Computed values

We ran r2SCAN+rVV10//rev-vdW-DF2 on the fragmentation of adsorbed SiH2N(CH3)2 into N(CH3)2 and SiH2 adspecies on Si-terminated Mo3Si(110) (remark: not checked against measurements) and found that its ΔE of reaction with adsorbates at infinite separation is 0.33 eV.

We ran r2SCAN+rVV10//rev-vdW-DF2 on Ir(CH2CHCH)(CO)3* → Ir(CO)3* + CH2CHCH* on Si-terminated IrSi(011) (b < a < c) (remark: this method puts whole depositions too far uphill) and found that its ΔE of reaction with adsorbates at infinite separation is -1.56 eV.

When the reaction RuF* → Ru* + F* on Ru(0001) precovered with 7.9 SiF per nm² (1.02 nm² surface supercell) is calculated with r2SCAN+rVV10//rev-vdW-DF2 (remark: this method puts whole depositions too far uphill; the layer rearranges into a lower form than its reference; the layer has a lower arrangement that the search missed; the search may have missed a lower arrangement of the layer), the ΔE of reaction with adsorbates at infinite separation is 0.11 eV.

We ran rev-vdW-DF2 on the loss of one H atom from adsorbed Ir(CH2CHCH2) to the Ir(111) surface, leaving Ir(CH2CCH2)* and H* (remark: this method puts whole depositions too far uphill) and found that its ΔE of reaction with adsorbates at infinite separation is 0.36 eV.

When the reaction O-H* + RuO4 → O-RuO3(OH)* on methylated amorphous SiO2 with 2.8 Si-CH3/nm² and 1.4 OH/nm² (model of SiOCH) (1.45 nm² surface unit cell) is calculated with HSE06-D3(BJ)//r2SCAN+rVV10 (remark: not checked against measurements; its electronic state is in doubt; one patch of a glass that a learned potential made; the slab may have a lower form), the final-state energy with products adsorbed, relative to reactants at infinite separation is 0.66 eV.

When the dissociation step *(CH3)2NNH2 → *N(CH3)2 + *NH2 on the (100) facet of TiN terminated by both N and Ti is calculated with RPBE//rev-vdW-DF2 (remark: not checked against measurements), the ΔE of reaction with adsorbates at infinite separation is -1.65 eV.

We ran optB88-vdW//rev-vdW-DF2 on H abstraction from SiH2OCH(CH2N(CH3)2)(CH3)* by the Si-terminated NiSi2(111) surface to give SiHOCH(CH2N(CH3)2)(CH3)* and H* (remark: not checked against measurements) and found that its ΔE of reaction with adsorbates at infinite separation is 0.36 eV.

We ran rev-vdW-DF2 on scission of chemisorbed SiI2OH into adsorbed SiIOH and adsorbed I on CsCl-type RuSi(110) with Ru/Si termination (remark: not checked against measurements) and found that its ΔE of reaction with adsorbates at infinite separation is 0.05 eV.

We ran optB88-vdW//rev-vdW-DF2 on the reaction Mo(Cp)* + O* → Mo* + cyclo[CH(O)CHCHCHCH]* on Mo(110) (remark: this method puts whole depositions too far uphill) and found that its ΔE of reaction with adsorbates at infinite separation is 1.58 eV.

When the reaction [CH3O3S]* + Ru(tmm)(CO)3 → [CH3O3S]Ru(tmm)(CO)2* + CO (Ru(tmm)(CO)3 = tricarbonyl(trimethylenemethane)ruthenium) at a full inhibitor layer of methanesulfonic acid (bound by MeSO3H + NH2* → CH3SO3* + NH3; 3.4 per nm²) on a-Si3N4 surface bearing 4.3 NH2 groups and 4.3 NH groups per nm² (1.16 nm² surface unit cell) is calculated with rev-vdW-DF2//r2SCAN+rVV10 (remark: not checked against measurements; its edge-sharing tetrahedra may be unusually reactive; one patch of a glass that a learned potential made; the slab has a lower form), the final-state energy with products adsorbed, relative to reactants at infinite separation is 1.06 eV and the reaction energy from the separated reactants to the separated products is 1.19 eV.

We ran RPBE//rev-vdW-DF2 on the reaction Al(N(CH3)2)(Cp)* → Al(Cp)* + N(CH3)2* on Al-terminated θ-CuAl2(001) (remark: this method puts whole depositions too far uphill) and found that its ΔE of reaction with adsorbates at infinite separation is 0.24 eV.

We ran optB88-vdW//rev-vdW-DF2 on the fragmentation of adsorbed SiH3SiH2 into SiH3 and SiH2 adspecies on Si-terminated Mo5Si3(110) (remark: not checked against measurements) and found that its ΔE of reaction with adsorbates at infinite separation is -0.61 eV.

When the reaction [C4H10O3P]* + Ru(tmm)(CO)3 → [C4H10O3P]Ru(tmm)(CO)2* + CO (Ru(tmm)(CO)3 = tricarbonyl(trimethylenemethane)ruthenium) at a full inhibitor layer of butylphosphonic acid (bound by BuPO3H2 + OH* → PC4H10O3* + H2O; 1.4 per nm²) on amorphous WO3 with 4.1 OH per nm² (a model of tungsten's native oxide) (1.46 nm² cell) is calculated with HSE06-D3(BJ)//r2SCAN+rVV10 (remark: not checked against measurements; its electronic state is in doubt; may be too low, as electrons probably enter the slab's coarsely sampled conduction band; one patch of a glass that a learned potential made), the final-state energy with products adsorbed, relative to reactants at infinite separation is 1.06 eV.

We ran optB88-vdW//rev-vdW-DF2 on the reaction Rh(Cp)* + H* → Rh* + CpH* on Rh(111) (remark: this method puts whole depositions too far uphill) and found that its ΔE of reaction with adsorbates at infinite separation is 0.68 eV.

When Br atom transfer from adsorbed TaBr4 to the Al-terminated Al3Ta(110) surface, leaving TaBr3* is calculated with RPBE//rev-vdW-DF2 (remark: this method puts whole depositions too far uphill), the ΔE of reaction with adsorbates at infinite separation is -0.23 eV.

When the reaction Si-O + HCl → Si-Cl + H-O of one molecule with one Si-O bond in methyl-terminated OSG (SiCOH) with Me/Si ≈ 0.33 (Si30C10O55H30 cell) (one scissile bond of 1.62 Å selected for a low-lying transition state, with 4 O around the target Si and 2 Si around the leaving O, whose other bond is at 122° to it) is calculated with PBE0-D3(BJ) on r2SCAN+rVV10 geometries (remark: the same calculation in r2SCAN+rVV10 missed its lab check on reaction energies; the glass is a bond-switching model), the ΔEr with respect to the isolated gas molecule and the empty glass host (exothermic if < 0) is 0.19 eV.

When the reaction SbH3(g) → SbH2* + H* (dissociative adsorption) at neighbouring atoms of two dimers in one row (bare Ge and bare Ge) on clean Si(001) 2×1 (surface cell area 2.36 nm²) is calculated with rev-vdW-DF2//r2SCAN+rVV10 (remark: not checked against measurements), the E_rxn (product vs. separated reactants) is -1.45 eV.

When the reaction O-H* + O-AlCl2* → (O)2AlCl* + HCl (later ligand exchange; following O-H* + AlCl3 → O-AlCl2* + HCl; the grafted Al is bonded to one O and one OH of the surface) on OH/H-terminated Si(100)-(2×1), one of each per dimer, with all OH groups on the same side of the dimer row (surface cell area 1.18 nm²) is calculated with r2SCAN+rVV10 (remark: not checked against measurements), the energy change of reaction, final state = separated products is 1.57 eV, the reaction energy to the adsorbed products, before desorption is 0.93 eV and the desorption energy of the volatile product is 0.64 eV.

We ran rev-vdW-DF2//r2SCAN+rVV10 on the reaction Ru(tmm)(CO)3 → C7H5O3Ru* + H* (by C-H scission; Ru(tmm)(CO)3 = tricarbonyl(trimethylenemethane)ruthenium) at a full inhibitor layer of trimethoxy(propyl)silane (bound by Si(nPr)(OMe)3 → SiC5H13O2* + CH2O* + ½ H2; 2.0 per nm²) on bare W(110) (1.48 nm² cell) (remark: not checked against measurements; the inhibitors move aside, over an unknown barrier) and found that its final-state energy with products adsorbed, relative to reactants at infinite separation is 0.39 eV.

We ran rev-vdW-DF2//r2SCAN+rVV10 on the reaction Hf(OiPr)4 → Hf(OiPr)3* + OiPr* (Hf(OiPr)4 = tetraisopropoxohafnium) at a full inhibitor layer of acetylacetone (enol) (bound by Hacac → C5H7O2* + ½ H2; 2.7 per nm²) on bare Cu(111) (1.48 nm² cell) (remark: not checked against measurements; a product has no bond to the surface, and might desorb; includes a rearrangement of the surface; the inhibitors move aside, over an unknown barrier) and found that its final-state energy with products adsorbed, relative to reactants at infinite separation is -1.41 eV.

We ran optB88-vdW//r2SCAN+rVV10 on the reaction Ru(EtCp)(NC4H4) → RuC11H13N(H)* (in which the surface's O-H bond parts, with what it took from the surface in brackets; Ru(EtCp)(NC4H4) = (ethylcyclopentadienyl)(pyrrolyl)ruthenium) on a-TiO2 with a surface OH coverage of 4.1 per nm² (1.46 nm² surface unit cell) (remark: not checked against measurements; one patch of a glass that a learned potential made) and found that its final-state energy with products adsorbed, relative to reactants at infinite separation is -1.96 eV.

When CH2OH_ads → HCHO_ads + H_ads on silicon-terminated TiSi2(111) with the C54 structure is calculated with optB88-vdW//rev-vdW-DF2 (remark: not checked against measurements), the ΔE of reaction with adsorbates at infinite separation is -0.62 eV.

We ran rev-vdW-DF2//r2SCAN+rVV10 on the etch step *ZrF2 + HF(g) → *ZrF2-F + H (on 1 O) (HF splitting its H-F bond) on fluorinated monoclinic ZrO2(001), with 7.5 bridging F per nm² (1.07 nm² cell) (remark: not checked against measurements) and found that its product energy with respect to the separated reactants is -1.31 eV.

We ran optB88-vdW//rev-vdW-DF2 on the reaction between AlCl2 and Ni(tmeda)Cl2 giving AlCl3 and Ni(tmeda)Cl on the Al/Ni-terminated (110) facet of NiAl (all species adsorbed) (tmeda: tetramethylethylenediamine) (remark: this method puts whole depositions too far uphill) and found that its ΔE of reaction with adsorbates at infinite separation is -1.21 eV.

When the formation of Al(CH3CH(CH2)CH3)3Cl* and Ti(CH3)Cl2* from Al(CH3CH(CH2)CH3)3* and Ti(CH3)Cl3* on the Al termination of γ-TiAl(110) is calculated with optB88-vdW//rev-vdW-DF2 (remark: this method puts whole depositions too far uphill), the ΔE of reaction with adsorbates at infinite separation is 0.11 eV.

We ran rev-vdW-DF2 on the reaction SiN(C(CH3)(NCH3))(CH3)* → Me-amd* + Si* on Si-terminated MnP-type RhSi(011) (axes b < a < c) (Me-amd: N,N'-dimethylacetamidinate) (remark: not checked against measurements) and found that its ΔE of reaction with adsorbates at infinite separation is 0.13 eV.

We ran r2SCAN+rVV10//rev-vdW-DF2 on H atom transfer from adsorbed SiH2Br2 to the Si-terminated NbSi2(10-12) surface, leaving SiHBr2* (remark: not checked against measurements) and found that its ΔE of reaction with adsorbates at infinite separation is -0.43 eV.